First-principles data

Sc₄In₃N₇ [C2/m] by DFT (PBE) -> effective mass of electrons 0.91 m_e
Hf3GeSi2N8 [Pm] by RPBE -> effective mass of electrons 0.40 m_e
ordered PbS₀.₂₅Se₀.₇₅ [Pmm2], initialized in orthorhombic Pmm2 by MS2 (remark: doubtful) -> effective mass of electrons 0.15 m_e
InSi₂TaO₈ [I4̄m2] by revTPSS -> effective mass of electrons 1.41 m_e